Simulation summary

r²SCAN gives the 12 O atoms (those within 4 Å of the defect) at an O vacancy holding one H (charge -1; as H on metal; the missing O was bonded to 2 Ga and 1 Zn; nearest metals Zn at 1.8 Å, Ga at 1.8 Å, Ga at 2.4 Å, Ga at 3.0 Å and Ga at 3.2 Å) in amorphous Ga-Zn oxide (Ga:Zn = 2:1) (remark: not checked against measurements; a learned potential made the glass; it may ionize in a larger cell; metals trap two of the electrons; without the cell's charged background, about 0.2 eV higher per unit of positive charge) an average initial-state O 1s BE shift vs. the same atoms in the defect-free cell of -0.21 eV.
r²SCAN predicts that the 13 O atoms (those within 4 Å of the defect) at an O vacancy holding one H (charge -1; as H on metal; the missing O was bonded to 1 Ga and 2 Zn; nearest metals Zn at 1.4 Å, Ga at 1.6 Å, Zn at 2.3 Å, Zn at 3.2 Å and Zn at 3.3 Å) in amorphous GaZnO_x (Ga/Zn = 1/2) (remark: not checked against measurements; a learned potential made the glass; metals trap two of the electrons, and in HSE06 such forms are almost never as stable as charge +1; without the cell's charged background, about 0.2 eV higher per unit of positive charge) has an average initial-state O 1s BE shift vs. the same atoms in the defect-free cell of -0.03 eV.